1. Sc2Zn (I4/mmm): r2SCAN r2SCAN London penetration depth λL in the clean limit, including any SOC correction 82 nm, coherence length ξ of the defect-free superconductor from r2SCAN, with any correction for spin-orbit interaction 620 nm, λep⟨(ħω)²⟩ 138.5 meV², ω_log (r2SCAN, with any SOC correction) 15.2 meV
2. Mn3P6Pd20 (Fm-3m): r2SCAN heat of formation -0.52 eV/atom